Within r2SCAN+rVV10, t-BaSnF₄ is found to have a mean net atomic charge of Ba from Bader analysis of 1.73 e, a mean net atomic charge of Sn from Bader analysis of 1.56 e and a mean net atomic charge of F from Bader analysis of -0.82 e. Ti₄FeSi (P4/mcc) was studied in r2SCAN, where its electric field gradient V_zz at Ti equals 1.73 ×10²¹ V/m², its asymmetry parameter of the electric field gradient at Ti equals 0.72, its magnitude of the Ti quadrupole coupling constant equals 10.4 MHz, its highest Ti NQR frequency equals 2.10 MHz, its electric field gradient V_zz at Fe equals -6.19 ×10²¹ V/m² and its asymmetry parameter of the electric field gradient at Fe equals 0.00. Within r2SCAN+U, LiV(HPO₄)(PO₄) (P2₁) is found to have an energy above the hull (EAH) of 22 meV/atom and a ρ of 3.06 g/cc. Within r2SCAN, BaAu2In (R-3m) is found to have a number of 5p electrons per indium atom in filled states of 2.6 and a band center ε_5p − E_F of occupied In states of -2.83 eV. Within r2SCAN, Ti₃Ni₂₀B₆ (Fm3̄m) is found to have a ⟨V_Bader⟩(Ti) of 9.0 Å³, a ⟨V_Bader⟩(Ni) of 10.7 Å³ and a ⟨V_Bader⟩(B) of 7.2 Å³. NbNiCu (P6̄m2) was studied in r2SCAN, where its N(E_F) equals 0.76 per eV per atom. La₃Cu₄Ga₄ (Immm) was studied in r2SCAN, where its ⟨V_Bader⟩(La) equals 23.0 Å³, its ⟨V_Bader⟩(Cu) equals 19.0 Å³ and its ⟨V_Bader⟩(Ga) equals 20.4 Å³. Within r2SCAN, Sc2HfN2 (R-3m) is found to have an electric field gradient V_zz at Sc of -0.51 ×10²¹ V/m², an asymmetry parameter of the electric field gradient at Sc of 0.00, a magnitude of the Sc quadrupole coupling constant of 2.71 MHz, a highest Sc NQR frequency of 0.580 MHz, an electric field gradient V_zz at Hf of 1.15 ×10²¹ V/m² and an asymmetry parameter of the electric field gradient at Hf of 0.00. RbPb2LaCl8 (Pmmm) was studied in r2SCAN+rVV10, where its m_e* along c equals 0.40 m_0, its m_e*[100] equals 0.43 m_0 and its electron effective mass along b equals 1.1 m_0. Tl₃MoF₆ (R3̄m) was studied in r2SCAN+U, where its electron density-of-states effective mass equals 0.32 m_0, its CB effective density of states at 300 K equals 4.6e+18 per cm³, its separation between the lowest conduction band and the next one of the same spin equals 0.83 eV, its absolute energy difference between the majority- and minority-spin conduction band edges equals 0.03 eV, its hole mass equals 14 m_0 and its valence band DOS mass equals 10 m_0. Within r2SCAN, La₆CoZn₂ (P6̄2m) is found to have a reflectance at 450 nm of 64 %, a reflectance at 550 nm of 69 %, a reflectance at 633 nm of 69 % and a reflectance at 650 nm of 69 %. Within r2SCAN+rVV10, NaTlIBr (R3m) is found to have a ΔH_f of -1.19 eV atom⁻¹. Au₈InSb₄ (P1̄) was studied in r2SCAN, where its ⟨V_Bader⟩(Au) equals 22.1 Å³, its ⟨V_Bader⟩(In) equals 19.0 Å³ and its ⟨V_Bader⟩(Sb) equals 23.8 Å³. Within r2SCAN, LaY2S3 (Immm) is found to have a shortest Y–S bond length of 2.76 Å and a shortest La–S bond length of 2.83 Å. Within r2SCAN, AuBe₁₂ (I4/mmm) is found to have an unscreened free-carrier plasma energy ħω_p of 4.76 eV, a minimum unscreened plasma energy over polarizations of 4.48 eV, an energy of the lowest-lying plasmon of 19.17 eV, a solar absorptance at zero transmittance of 45 %, a visible transmittance T_vis at a film thickness of 10 nm of 29 % and an energy width ΔE of the hyperbolic window of 0.00 eV. Within r2SCAN+U+rVV10, CrIrBr₆ (C2) is found to have an in-plane electron mass of 5.3 m_0, an electron density-of-states effective mass of 3.8 m_0, a CB effective density of states at 300 K of 1.9e+20 per cm³, a separation between the lowest conduction band and the next one of the same spin of 0.06 eV, an absolute energy difference between the majority- and minority-spin conduction band edges of 0.77 eV and a hole mass of 2.4 m_0.